- Cl diffusion along the coherent interface of Ir(111) with Ru(0001), 1:1 surface cells in registry, relative rotation 0°, ruthenium strained by 0.5% and 0.5%: RPBE (remark: the same calculation in r2SCAN missed its lab check; an idealized interface; the defect probably lies lower away from the interface) relative energy of the Cl interstitial or interstitialcy, referenced to the most stable Cl state there 3.10 eV
- indium gallium oxide (amorphous, 1 In per 2 Ga), Ga atom (bonded to 4 O at 1.80 to 1.90 Å) (the highest in coupling of 5 such), no defects, quench #6: LAK on r²SCAN geometries (remark: such values missed their lab check; a learned potential made the glass) gallium-71 quadrupolar coupling C_Q 22.0 MHz
- C2H6 adsorbate on a bare β-Si3N4(0001) slab, coverage 0.67 per nm², reacted: split into C2H5 (on Si) and H (on N), 1 C-H bond opened: r²SCAN+rVV10 (remark: not checked against measurements; the surface is metastable, as it has a lower form; other products may be lower) reactive adsorption energy relative to the gas-phase molecule (negative = exothermic) -2.04 eV
- Al8SbAs7 (space group F-43m), O on As's site, an ordered alloy, on the 24g site with 4 Al neighbours at a mean 2.47 Å: r²SCAN with HSE06 band edges (remark: this method missed its lab check) (+1/-1) CTL above the VBM 1.02 eV, (+1/-1) CTL below the CBM 0.63 eV
- the reaction CH3F* → CH3* + F* on Ir(100): RPBE//rev-vdW-DF2 (remark: not checked against measurements) energy change of the surface reaction, each species adsorbed on its own -0.39 eV
- amorphous In-Ga oxide (In:Ga = 2:1), O atom (neighbours In at 2.02 Å (which has 5 O), In at 2.05 Å (5 O), In at 2.19 Å (6 O); 2.14 Å from the defect) at an O vacancy (charge +2; the missing O was bonded to 4 In; nearest metals In at 2.3 Å, In at 2.3 Å, In at 2.5 Å, In at 2.7 Å and Ga at 3.8 Å): r²SCAN with half a core hole (remark: such values missed their lab check; a learned potential made the glass) O K-edge XANES onset shift (same atom, with defect minus without) -0.91 eV, ΔE_centroid (O K-edge XAS, relative to the same atom without the defect) -0.18 eV
- reaction Ru(acac)2(CO)2* → Ru(acac)(CO)2* + acac* on Ru(10-15), acac: acetylacetonate: harmonic transition-state theory on rev-vdW-DF2 (remark: this method missed its lab check on barriers; the barrier may be far too high, as the path may not begin at the reactant's lowest pose; DFT didn't follow the whole path) log10 of the forward rate coefficient in s⁻¹ at 200 °C 10.1, log10 of the forward rate coefficient in s⁻¹ at 300 °C 10.6, log10 of the forward rate coefficient in s⁻¹ at 400 °C 10.9
- bare Si(111), with adatoms and rest atoms (2×2), reacted EtSH (split into C2H5S (on Si) and H (on Si)), at a coverage of 0.65/nm²: r²SCAN on r²SCAN+rVV10 geometries (remark: the real surface's full reconstruction is left out; other products may be lower) adsorbate-induced vacuum level shift relative to the adsorbate-free surface -0.18 eV
- Zn(C2H5)2 on Pt(111): optB88-vdW//rev-vdW-DF2 (remark: the same calculation in rev-vdW-DF2 missed its lab check; some starts fell apart, so it may be short-lived) ΔE_ads (negative for stable adsorption) -1.65 eV, energy of formation from Zn(s), CH4(g) and H2(g) 2.06 eV
- clean GaN(10-10), band of the rock of CH3 bonded to N (the highest in wavenumber of 3 such; one mode per cell) at the reacting site after the step SiMe3(NMe2) → SiMe3* + NMe2*, slab model with a cell area of 1.0 nm²: r²SCAN+rVV10 (remark: not checked against measurements; the product may have lower forms) integrated IR absorption intensity per cell, polarised along the surface normal 5.5 km/mol
- the aqueous equilibrium [As(C6H4O2)(OH)4]⁻ ⇌ [AsO3(C6H5O2)]²⁻ + H2O + H⁺, ligand, in any protonation state: catecholate: LC-ωPBE-D3(BJ)/SMD//B3LYP-D4 with no outer waters and a literature proton hydration energy (remark: the same calculation in ωB97M-V/SMD missed its lab check; the method's mean absolute error on like measurements is 4.1 log units) acid dissociation constant (pKa) at 25 °C 13.7
- RhSi (space group Pnma), Ni migration by the vacancy mechanism, on Si's site, paired with a vacancy of Si, axes b < a < c: optB86b-vdW on r²SCAN geometries (remark: not checked against measurements; activation energies built on it missed their lab check) E_m along [010] 0.40 eV, upper bound on the 3D migration barrier 1.64 eV, E_saddle,max (solute hops) − E_min (solute–vacancy pair) 0.22 eV
- diamond(111), with one H on each top C atom, after adsorbing 9.1 O per nm², reaction 1/2 O2(g) → O(surface), in-plane supercell area: 0.88 nm2: rev-vdW-DF2//r²SCAN+rVV10 (remark: r2SCAN+rVV10 missed its lab check on metals) mean reaction energy between zero coverage and this coverage -1.82 eV, average reaction energy from 2.3 per nm² to this coverage -1.87 eV
- In2O3 (amorphous), O atom (bonded to 4 In; 3.12 Å from the defect) at an O vacancy holding two H (charge 0; as two H on metals; the missing O was bonded to 4 In; nearest metals In at 2.1 Å, In at 2.2 Å, In at 2.4 Å, In at 2.9 Å and In at 3.9 Å): HSE06 on r²SCAN geometries (remark: such values missed their lab check; a learned potential made the glass) C_Q(¹⁷O) 3.88 MHz
- amorphous In-Zn oxide (In:Zn = 1:3), Zn atom (bonded to 4 O at 1.95 to 2.00 Å) (the lower in coupling of 2 such), defect-free, quenched sample 7: r²SCAN with semicore states (remark: such values missed their lab check; a learned potential made the glass) ⁶⁷Zn quadrupole coupling constant (C_Q) -6.8 MHz
- Si vacancy near the interface of a SiO2 layer on 4H-SiC(1-100), interface 2, site 1.1 Å inside 4H-SiC, with 3 C and 1 O nearest neighbours bonded: TASK (remark: one site in one model; the defect moves or rebonds away from this site; includes a wider rearrangement of the stack; its rebonding leaves an atom further out short of a bond; a broken-symmetry spin state; the same calculation in HSE06 missed its lab check) effective correlation energy U (negative for negative-U behavior), charge state 0 -0.47 eV, effective correlation energy U (negative for negative-U behavior), charge state -1 0.73 eV
- substitutional P_Ni at the coincidence boundary between NiAl (110) and N-terminated wz-AlN (000-1), 1 solute per 0.93 nm², 8:11 surface unit cell match, twist angle 12.4°, AlN strain 3.7% and -2.7%: DFT-r2SCAN (remark: not checked against measurements; an idealized interface, with no sites tried inside the AlN; the solute relaxes over 1 Å off that site) min E_seg vs. substitutional solute in bulk NiAl (E_seg < 0: segregation favored) -2.29 eV
- Mo (space group Im-3m), cleavage through a sheet of Pd on Mo sites in the (100) plane, 2.52 Pd per nm² or 1 per 4 primitive cells of the plane, neutral cell, cut between atomic planes 1.58 Å apart: DFT-r2SCAN (remark: this method missed its lab check; r2SCAN probably overstates the clean faces' magnetism) change in relaxed work of separation per Pd atom (bulk-to-surface segregation energy, negative if embrittling) -2.39 eV, relative change in relaxed work of separation with respect to the pure crystal -14.1 %
- clean amorphous InGaZnO4 surface, one impact of a neutral 25 eV Ar atom, impact along the surface normal, aimed at 0.1 Å from the centre of the broadest gap between the top-lying atoms, b = 1.13 Å relative to O 1.8 Å below the top and b = 1.83 Å relative to Zn 2.4 Å below the top, slab at 0 K, at the peak of the force on the projectile: r²SCAN molecular dynamics (remark: the total energy wasn't well conserved; one trajectory, not a mean; a learned potential made the glass) E_k(projectile) 0.73 eV
- Pca21 Sr:HfO2 (6.25% Sr on the cation sublattice, 3.12% compensating V_O on the O sublattice, dopants filling adjacent (001) cation planes in sequence), uniform switching with interconversion of polar and spacer layers, Hf30Sr2O62 supercell, no external stress: DFT-PBEsol (remark: the same calculation in r2SCAN+rVV10 missed its lab check; real films switch at far lower fields) E_c (intrinsic, max. path slope, forward) 11.7 MV/cm, intrinsic coercive field from max. dE/dP along the path, backward switching 10.2 MV/cm
- Mo((CH3)3CN)2(NH3)* → Mo((CH3)3CN)2(NH2)* + H* over Mo/N-terminated β-Mo2N(001): r²SCAN+rVV10//rev-vdW-DF2 (remark: this method puts whole depositions too far uphill; the program warned about an electronic state) energy change of the surface reaction, each species adsorbed on its own -0.86 eV
- niobium nitride (Nb4N3) (space group I4/mmm, No. 139), Mo(Nb) center, most stable of the symmetry-inequivalent sites: RPBE on r²SCAN geometries (remark: not checked against measurements) solution energy of Mo relative to bulk Mo and bulk Nb 1.05 eV
- SiO2 (space group P41212), α-cristobalite structure, in tension along [001], other stresses relaxed: RPBE (remark: past the first instability in r2SCAN) true tensile stress at 17.5% strain 13.3 GPa, true tensile stress at 20% strain 16.5 GPa, true tensile stress at 22.5% strain 20.0 GPa, true tensile stress at 25% strain 23.5 GPa, true tensile stress at 27.5% strain 27.3 GPa, true tensile stress at 30% strain 31.0 GPa
- ordered Ga0.25Al0.75P (space group P-43m, No. 215), K(i) center, ordered phase of the alloy, optimal growth conditions for incorporation, K chemical potential -0.66 eV relative to its elemental reference: r²SCAN with HSE06 band edges + a hydrogenic model with r²SCAN's band mass (remark: a lower state may be missing; not checked against measurements) ΔE_f(q = 0) with the Fermi energy at the VBM 5.09 eV